Simulation summary

F-terminated α-cristobalite SiO2(101) surface (4.9 F/nm²) after adsorption of 0.6 HF molecules per nm², reaction HF(g) → HF(surface, split or whole), 1.63 nm² cell | r2SCAN+rVV10 (remark: not checked against measurements; a rebuilt layer, which a real surface needn't reach) | mean differential reaction energy over the range from zero to this coverage -0.48 eV
Si(CH3)2(OH) on Ru(0001) | rev-vdW-DF2 | net Bader charge of the adsorbate 0.13 e | change in work function due to adsorption of one adsorbate per 1.02 nm² -0.77 eV | highest harmonic vibrational frequency of the adsorbate 3596 cm^-1
amorphous In-Ga oxide (In:Ga = 1:2), O atom (bonded to 1 In and 2 Ga; 2.98 Å from the defect) at an O vacancy holding one H (charge +1; as H on metal; the missing O was bonded to 1 In and 2 Ga; nearest metals Ga at 1.9 Å, Ga at 2.0 Å, In at 2.3 Å, In at 3.3 Å and Ga at 3.5 Å) | HSE06 on r2SCAN geometries (remark: such values missed their lab check; a learned potential made the glass) | electric quadrupole coupling constant C_Q of the O-17 nucleus 4.55 MHz
a-In–Ga–Zn–O with cation ratio In:Ga:Zn = 1:2:1, Ga atom (bonded to 5 O; to 6 O without the defect; 2.11 Å from the defect) at an O vacancy (charge +2; the missing O was bonded to 1 In and 2 Ga; nearest metals Ga at 2.1 Å, In at 2.4 Å, Ga at 2.5 Å, Ga at 3.2 Å and Ga at 3.4 Å) | r²SCAN (remark: not checked against measurements; a learned potential made the glass; without the cell's charged background, about 0.2 eV higher per unit of positive charge; with the core hole its sign may differ) | initial-state chemical shift of the Ga 1s binding energy from its mean in the defect-free film 0.24 eV | change in the atom's initial-state Ga 1s binding energy on introducing the defect 0.73 eV
a-In–Ga–Zn–O with cation ratio In:Ga:Zn = 4:2:3, O atom (neighbours Zn at 2.00 Å (which has 4 O), In at 2.19 Å (5 O), In at 2.21 Å (4 O), In at 2.23 Å (6 O); 3.14 Å from the defect) at an O vacancy (charge +1; the missing O was bonded to 1 In and 2 Ga; nearest metals Ga at 1.8 Å, In at 1.9 Å, Ga at 2.9 Å, In at 3.0 Å and Zn at 3.3 Å) | LAK on r2SCAN geometries (remark: a learned potential made the glass; this form is never the stable one in HSE06) | s-like net spin within the atom's PAW radius 0.004 electrons | p-electron spin moment of the atom within its PAW sphere 0.052 electrons
W2C (P-31m), Co on C's site, the lowest of the inequivalent sites | optB86b-vdW on r2SCAN geometries (remark: not checked against measurements) | solution energy of Co relative to bulk Co and diamond 3.31 eV
gaseous ReS2, name: rhenium disulfide | binary-encounter-Bethe (BEB) theory on Hartree-Fock orbitals with an ωB97M-V threshold (remark: not checked against measurements; Hartree-Fock's electronic state may differ from DFT's) | Maxwellian EII rate coefficient at kT_e = 2 eV 5e-16 m³/s | Maxwellian EII rate coefficient at kT_e = 3 eV 3.6e-15 m³/s | Maxwellian EII rate coefficient at kT_e = 5 eV 2.1e-14 m³/s | Maxwellian EII rate coefficient at kT_e = 10 eV 9.6e-14 m³/s
the gas-phase dissociative electron attachment e⁻ + GaCl2(NHtBu) → GaCl2⁻ + NHtBu | B2GP-PLYP-D3(BJ)//ωB97X-D3(BJ) (remark: not checked against measurements) | thermochemical threshold at 0 K 0.51 eV
the reaction CH3I* → CH3* + I* on Si-terminated C54-TiSi2(111) | rev-vdW-DF2 (remark: this method missed its lab check) | reaction barrier measured from the adsorbed reactant 0.74 eV | transition-state level on the energy profile, with the gas-phase reactant as zero 0.17 eV
hexafluoroacetylacetone (enol) adsorbed on amorphous InGaZnO4 with 6.9 OH per nm², coverage 0.86 per nm², reacted: split into C5HO2F6 (on Ga) and H (on O), 1 O-H bond opened | rev-vdW-DF2//r2SCAN+rVV10 (remark: not checked against measurements; one small patch, and a learned potential made the glass; the surface is metastable, as it has a lower form; other products may be lower) | reactive chemisorption energy, gas-phase reference (negative = exothermic) -1.53 eV
hafnium indium carbide MAX phase, r2SCAN structure | PBEsol + Boltzmann transport with a constant mean free path (remark: not checked against measurements) | three-axis average of the transverse orbital MR at a field-mean free path product of 100 T nm 1.3 % | three-axis average of the transverse orbital MR at a field-mean free path product of 1000 T nm 51 % | orbital LMR at B × MFP = 100 T nm (mean of three axes) 0.23 % | orbital LMR at B × MFP = 1000 T nm (mean of three axes) 4.7 %
Hf-substituted perovskite SrTiO3 (1 Hf on Ti sites per 4 formula units), stress-free, space group P1, pseudocubic axes a ≤ b ≤ c | PBEsol (remark: not checked against measurements; the cell is polar, so this may be a frozen ferroelectric's response; omits the quantum motion that keeps real SrTiO3 non-polar; includes local shifts around the defects) | P_ion (formal charges) 13.0 μC cm⁻²